First-principles data

Within r2SCAN meta-GGA, MnAu3Sn4 (space group P-3m1) (pH: 0) is found to have an electrode potential for OH adsorption calculated with r2SCAN of -0.66 V and an electrosorption valency γ(OH) computed with the r2SCAN functional of -1.4.